Calculated properties

According to r2SCAN, MnPd2 (space group Pnma, #62) has a width of the hyperbolic range of photon energy of 0.00 eV, a chroma C* of 1, a lightness L* of 81, a redness a* of 1, a yellowness b* of -1 and a least plasma energy over polarisations of 3.23 eV.

According to r2SCAN, Hf4CoGa (space group P4/mcc, #124) has a width of the hyperbolic range of photon energy of 0.00 eV, a chroma C* of 5, a lightness L* of 75.2, a redness a* of 2, a yellowness b* of 5 and a least plasma energy over polarisations of 2.52 eV.

According to r2SCAN, Sm2Fe4Co13 (space group R3m, #160) has a width of the hyperbolic range of photon energy of 0.00 eV, a chroma C* of 1, a lightness L* of 81, a redness a* of 0.00, a yellowness b* of -1 and a least plasma energy over polarisations of 3.27 eV.

At the r2SCAN level, ScMn6Ge6 (space group P6/mmm, #191) shows a width of the hyperbolic range of photon energy of 0.00 eV, a chroma C* of 6, a lightness L* of 76, a redness a* of 6, a yellowness b* of 3 and a least plasma energy over polarisations of 1.41 eV.

At the r2SCAN+rVV10 level, Ti4GaC2 (space group Cmcm, #63) shows a width of the hyperbolic range of photon energy of 0.00 eV, a chroma C* of 3, a lightness L* of 75, a redness a* of -3, a yellowness b* of 2 and a least plasma energy over polarisations of 2.68 eV.

At the r2SCAN level, Mo3S3Br (space group R-3, #148) shows a width of the hyperbolic range of photon energy of 0.00 eV, a chroma C* of 3, a lightness L* of 69.2, a redness a* of 2, a yellowness b* of -2 and a least plasma energy over polarisations of 1.44 eV.

At the r2SCAN level, Th4Ge3S (space group R-3m) shows a width of the hyperbolic range of photon energy of 0.00 eV, a chroma C* of 1, a lightness L* of 71, a redness a* of 0.00, a yellowness b* of 1 and a least plasma energy over polarisations of 2.93 eV.

At the r2SCAN+rVV10 level, Pd2SnSe3 (space group P-3m1) shows a width of the hyperbolic range of photon energy of 0.00 eV, a chroma C* of 6, a lightness L* of 82, a redness a* of -3, a yellowness b* of 5 and a least plasma energy over polarisations of 3.23 eV.

At the r2SCAN level, SrPd5 (space group P6/mmm, #191) shows a width of the hyperbolic range of photon energy of 0.00 eV, a chroma C* of 3, a lightness L* of 82, a redness a* of 1, a yellowness b* of 3 and a least plasma energy over polarisations of 4.36 eV.

According to r2SCAN, BaNi2Cu3 (space group P6/mmm, #191) has a width of the hyperbolic range of photon energy of 0.00 eV, a chroma C* of 1, a lightness L* of 77.4, a redness a* of 0.00, a yellowness b* of -1 and a least plasma energy over polarisations of 3.97 eV.

At the r2SCAN+rVV10 level, In4Bi3As (space group P-43m, #215) shows a width of the hyperbolic range of photon energy of 0.00 eV, a chroma C* of 0.0, a lightness L* of 68, a redness a* of 0.00, a yellowness b* of 0.0 and a share of sunlight that a flat surface absorbs of 57 %.

At the r2SCAN level, Sc4Rh7As6 (space group Im-3m, #229) shows a width of the hyperbolic range of photon energy of 0.00 eV, a chroma C* of 3, a lightness L* of 76, a redness a* of 0.00, a yellowness b* of 3 and a least plasma energy over polarisations of 2.88 eV.

At the r2SCAN level, CaSb3O6 (space group R-3, #148) shows a width of the hyperbolic range of photon energy of 0.30 eV, a chroma C* of 8, a lightness L* of 40, a redness a* of 8, a yellowness b* of -2.3 and a share of sunlight that a flat surface absorbs of 80 %.

At the r2SCAN level, Mg2Ir6B (space group Fm-3m, #225) shows a width of the hyperbolic range of photon energy of 0.00 eV, a chroma C* of 11, a lightness L* of 84, a redness a* of -4, a yellowness b* of 10 and a least plasma energy over polarisations of 4.61 eV.

According to r2SCAN, HfGeSe (space group P4/nmm, #129) has a width of the hyperbolic range of photon energy of 0.45 eV, a chroma C* of 2, a lightness L* of 70.5, a redness a* of -2, a yellowness b* of -2 and a least plasma energy over polarisations of 1.07 eV.

At the r2SCAN level, Li8Pr7Ge10 (space group Cmmm, #65) shows a width of the hyperbolic range of photon energy of 0.00 eV, a chroma C* of 1, a lightness L* of 74, a redness a* of 0.00, a yellowness b* of 1 and a least plasma energy over polarisations of 1.16 eV.